Task: estimate the r2SCAN+U result for NiCoP2O7 [C2].
Answer: separation of the two highest valence bands in the VBM spin channel 0.04 eV

Task: estimate the r2SCAN+U result for Fe2AlO4 [I-4m2].
Answer: separation of the two highest valence bands in the VBM spin channel 0.00 eV

Q: What does r2SCAN give for CuZnGe2O6 [C2/c]?
A: The separation of the two highest valence bands in the VBM spin channel is 0.50 eV.

Task: estimate the r2SCAN+U result for MgTi3O6 [R-3].
Answer: separation of the two highest valence bands in the VBM spin channel 0.04 eV

Q: What does r2SCAN give for Gd5As2O10Cl [C2/m]?
A: The separation of the two highest valence bands in the VBM spin channel is 0.00 eV.

Task: estimate the r2SCAN+U result for CoP3O9 [Pccn].
Answer: separation of the two highest valence bands in the VBM spin channel 0.00 eV

Q: What does r2SCAN+U give for TlFe(SO4)2 [R-3]?
A: The separation of the two highest valence bands in the VBM spin channel is 0.01 eV.

Q: What does r2SCAN+rVV10 give for UOI3 [C2/m]?
A: The separation of the two highest valence bands in the VBM spin channel is 0.01 eV.

Task: estimate the r2SCAN+rVV10 result for 3R-TaSe2 [R3m].
Answer: separation of the two highest valence bands in the VBM spin channel 0.13 eV

Q: What does r2SCAN+U give for Ba2LaWO6 [C2/m]?
A: The separation of the two highest valence bands in the VBM spin channel is 2.33 eV.

Q: What does r2SCAN give for Bi3O2(AsO4)2 [P-1]?
A: The separation of the two highest valence bands in the VBM spin channel is 0.00 eV.

Q: What does r2SCAN+rVV10 give for Rb2AuBr2Cl2 [P-1]?
A: The separation of the two highest valence bands in the VBM spin channel is 1.21 eV.

Q: What does r2SCAN+rVV10 give for Rb3Re2OBr10 [I4/mmm]?
A: The separation of the two highest valence bands in the VBM spin channel is 0.16 eV.

Task: estimate the r2SCAN+U result for Ba2Fe2Ti4O13 [C2/m].
Answer: separation of the two highest valence bands in the VBM spin channel 0.00 eV

Q: What does r2SCAN+U give for FePdPt2O6 [Cmmm]?
A: The separation of the two highest valence bands in the VBM spin channel is 0.20 eV.

Task: estimate the r2SCAN+U result for Mg4FeO5 [P-1].
Answer: separation of the two highest valence bands in the VBM spin channel 0.78 eV

Task: estimate the r2SCAN+U result for ZnMnP2O7 [P21/c].
Answer: separation of the two highest valence bands in the VBM spin channel 0.11 eV

Task: estimate the r2SCAN result for SrZnCmRuO6 [Pc].
Answer: separation of the two highest valence bands in the VBM spin channel 0.00 eV

Task: estimate the r2SCAN result for Na3Sr2OsO6 [C2/m].
Answer: separation of the two highest valence bands in the VBM spin channel 0.03 eV

Task: estimate the r2SCAN+U result for PbCrReO6 [P312].
Answer: separation of the two highest valence bands in the VBM spin channel 0.18 eV

Q: What does r2SCAN+U give for Cs3CoF5 [I4/mcm]?
A: The separation of the two highest valence bands in the VBM spin channel is 0.00 eV and the depth of the opposite-spin valence-band top below the VBM is 1.00 eV.

Q: What does r2SCAN+U+rVV10 give for Cs2FeCl4 [I4/mmm]?
A: The separation of the two highest valence bands in the VBM spin channel is 0.81 eV.

Q: What does r2SCAN+rVV10 give for GdBiSe3 [R3m]?
A: The separation of the two highest valence bands in the VBM spin channel is 0.41 eV.

Q: What does r2SCAN+U give for ScMoO4 [Pbcn]?
A: The separation of the two highest valence bands in the VBM spin channel is 0.00 eV.